DFT results

LDA gives CHfNZr (R3m, No. 160) (-1.5% (0001) biaxial strain) a density of electronic states g(E) within roughly 0.2 eV on either side of the Fermi level of 0.239 states/eV per atom and an average vF of 8.450 10⁵ m/s.
SCAN predicts that magnesium germanium arsenide (P3m1, No. 156) has a density of electronic states g(E) within roughly 0.2 eV on either side of the Fermi level of 0.194 states/eV per atom and an average vF of 2.684 10⁵ m/s.
PBE predicts that N4TaZr3 (R-3m, No. 166) has a density of electronic states g(E) within roughly 0.2 eV on either side of the Fermi level of 0.356 states/eV per atom.
rev-vdW-DF2 gives HfN4TiZr2 (C2/m, No. 12) (+2% [001] uniaxial strain) a density of electronic states g(E) within roughly 0.2 eV on either side of the Fermi level of 0.382 states/eV per atom.
r2SCAN gives an ultrathin sheet of SnTe4Zr a density of electronic states g(E) within roughly 0.2 eV on either side of the Fermi level of 0.255 states/eV per atom.
r2SCAN gives CoMn2Pt (P4/mmm, No. 123) a density of electronic states g(E) within roughly 0.2 eV on either side of the Fermi level of 0.455 states/eV per atom, an average vF of 3.924 10⁵ m/s, a spin polarisation near the Fermi level of 61.32 % and a maximum spin magnetic moment on a single atom of 3.653 Bohr magnetons.
PW91 gives GeNi4Si3 (Pm, No. 6) (-1% (001) biaxial strain) a density of electronic states g(E) within roughly 0.2 eV on either side of the Fermi level of 0.288 states/eV per atom.
rSCAN gives V2O2Se (I41md) (at 4.5 GPa) a density of electronic states g(E) within roughly 0.2 eV on either side of the Fermi level of 0.598 states/eV per atom, a spin polarisation near the Fermi level of 70.89 % and a maximum spin magnetic moment on a single atom of 1.538 Bohr magnetons.
PBE predicts that an ultrathin sheet of germanium has a density of electronic states g(E) within roughly 0.2 eV on either side of the Fermi level of 0.148 states/eV per atom and a mean in-plane stiffness (2D Young's modulus) of 50.16 N/m.
revTPSS predicts that TiIrAl (P3m1) has a density of electronic states g(E) within roughly 0.2 eV on either side of the Fermi level of 1.033 states/eV per atom and an average vF of 2.577 10⁵ m/s.
LDA (VWN) predicts that LaCoO3 (R-3c) has a density of electronic states g(E) within roughly 0.2 eV on either side of the Fermi level of 0.805 states/eV per atom, a spin polarisation near the Fermi level of -70.94 % and a maximum spin magnetic moment on a single atom of 1.185 Bohr magnetons.
rSCAN predicts that osbornite (titanium nitride) has a density of electronic states g(E) within roughly 0.2 eV on either side of the Fermi level of 0.416 states/eV per atom and an average vF of 7.180 10⁵ m/s.